First-principles data

| Compound | System | Method | Remark | Result |
|---|---|---|---|---|
| EtI adsorbed on Mo(110), with half a layer of O in threefold hollows (2×1) | 0.89 intact molecules per nm² | r2SCAN+rVV10 | - | q_ads (Bader, net) 0.16 e; adsorption-induced work function change -1.05 eV |
| bare TiN(100) slab | inhibitor layer of benzotriazole (bound by benzotriazole → C6H4N3* + ½ H2), lateral cell area: 1.78 nm² | rev-vdW-DF2//r2SCAN+rVV10 | r2SCAN+rVV10 missed its lab check on layers' densities and losses; its electronic state is in doubt | differential reaction energy per molecule between coverages of 0 and 0.6 nm⁻² -1.88 eV; differential reaction energy per molecule between coverages of 0.6 and 1.1 nm⁻² -1.98 eV; differential reaction energy per molecule between coverages of 1.1 and 1.7 nm⁻² -1.94 eV; differential reaction energy per molecule between coverages of 1.7 and 2.2 nm⁻² -1.96 eV; differential reaction energy per molecule between coverages of 2.2 and 2.8 nm⁻² -2.02 eV; differential reaction energy per molecule between coverages of 2.8 and 3.4 nm⁻² -1.93 eV |